Task: estimate the DFT-HSE06 result for CuGa<sub>3</sub>TeS<sub>4</sub> [P1].
Answer: calculated minimum direct band gap 2.40 eV and calculated electronic band gap E<sub>g</sub> with SOC included 2.37 eV

Task: estimate the DFT-HSE06 result for KNa2In(PO4)2 [P-3].
Answer: calculated minimum direct band gap 5.96 eV